{"compound": "Si monovacancy near the interface between SiO2 and Si(110)", "system": "6.7 Å into the Si from interface 1, at a site bonded to 4 Si", "method": "r2SCAN", "remark": "one site in one model; one charge is only metastable; a nearby site is lower; a lower state of another sort isn't counted; the same calculation in HSE06 missed its lab check", "thermodynamic charge-state transition energy (+2/+1) from the top of the silicon valence band [eV]": -0.34}
{"compound": "near-interface H interstitial in Si4O5N2/Si(001)", "system": "0.9 Å into the Si from interface 1, bonded to 1 N at charge +1, bonded to 1 Si at charge -1", "method": "TASK", "remark": "one site in one model; its depth differs with its charge; the same calculation in HSE06 missed its lab check", "thermodynamic charge-state transition energy (+1/-1) from the top of the silicon valence band [eV]": 0.68}
{"compound": "oxygen vacancy with added fluorine near the interface between HfO2 and (001) silicon", "system": "0.3 Å into the amorphous HfO2 from interface 1, the upper (001) face of Si against HfO2", "method": "r2SCAN", "remark": "one site in one model; one charge is only metastable; the same calculation in HSE06 missed its lab check", "thermodynamic charge-state transition energy (+1/0) from the top of the silicon valence band [eV]": 1.25, "thermodynamic charge-state transition energy (+1/-1) from the top of the silicon valence band [eV]": 0.88}
{"compound": "an O vacancy near the interface of Hf0.5Zr0.5O2/SiO2 on Si(001)", "system": "0.9 Å into the amorphous Hf0.5Zr0.5O2 from interface 3, the second interface of SiO2 with Hf0.5Zr0.5O2, at a site bonded to 1 Si + 2 Zr", "method": "HSE06", "remark": "one site in one model; one charge is only metastable; the glass itself may hold the carrier; this method missed its lab check", "thermodynamic charge-state transition energy (0/-1) from the top of the silicon valence band [eV]": 1.31, "trap level depth E_c − E_t for the 0/-1 transition, relative to E_c of silicon [eV]": -0.19, "defect level (0/-1) above E_V of a-Hf0.5Zr0.5O2 [eV]": 4.59, "CTL (0/-1) depth below the a-Hf0.5Zr0.5O2 CBM [eV]": 0.72, "defect level (0/-1) above E_V of a-SiO2 [eV]": 5.17, "CTL (0/-1) depth below the a-SiO2 CBM [eV]": 2.30}
{"compound": "near-interface trivalent silicon (two Si back bonds, one O back bond), HfO2/SiO2 bilayer on Si(001)", "system": "0.6 Å into the Si from interface 1, the upper (001) face of Si against SiO2", "method": "HSE06", "remark": "one site in one model; this method failed its lab check", "thermodynamic charge-state transition energy (+1/0) from the top of the silicon valence band [eV]": 0.40, "trap level depth E_c − E_t for the +1/0 transition, relative to E_c of silicon [eV]": 0.72, "defect level (+1/0) above E_V of a-SiO2 [eV]": 4.36, "CTL (+1/0) depth below the a-SiO2 CBM [eV]": 3.11, "defect level (+1/0) above E_V of a-HfO2 [eV]": 3.60, "CTL (+1/0) depth below the a-HfO2 CBM [eV]": 1.95}
{"compound": "near-interface H interstitial in Si3N4/Si(001)", "system": "1.6 Å into the Si from interface 2, bonded to 2 Si at charge +1, bonded to 1 Si at charge -1", "method": "r2SCAN", "remark": "one site in one model; one charge is only metastable; the same calculation in HSE06 missed its lab check", "thermodynamic charge-state transition energy (+1/0) from the top of the silicon valence band [eV]": 0.93, "thermodynamic charge-state transition energy (+1/-1) from the top of the silicon valence band [eV]": 0.84}